Simulation summary

Formula & Space group & Functional & Electric field gradient Vzz at Mg [×10²¹ V/m²] & Asymmetry parameter η of the Mg EFG tensor & Unsigned quadrupole coupling constant (QCC) of Mg [MHz] & Highest NQR transition frequency for Mg [MHz] \\
\hline
Sr5MgGa4 & P4/mmm & r2SCAN & 0.07 & 0.00 & 0.356 & 0.107 \\